| formula | space group | case | functional | remark | surface energy [J/m2] |
|---|---|---|---|---|---|
| (11-20)-oriented hexagonal tungsten(VI) oxide surface | P6/mmm | d_slab = 12.3 Å | PBE | doubtful: it includes the strain energy of another functional's geometry | 1.25 |
| MgZn2O3 | Imm2 | (010) surface, 9.7 Å film | PBEsol | - | 1.07 |